First-principles data

NiRuGe2 in Pmn21, orthorhombic by PBEsol -> Voigt–Reuss–Hill shear modulus 88.23 GPa, E_VRH 227.8 GPa, Poisson's ratio (Hill) 0.291, longitudinal wave velocity of the polycrystalline aggregate 5.735 km/s, polycrystalline transverse sound velocity 3.114 km/s, Debye temperature from elastic constants 430.0 K
Hf2CuLiSe5 in Cmcm, orthorhombic, isolated sheet, 1 layer thick by PBE+D3(BJ) -> electron affinity χ 4.2 eV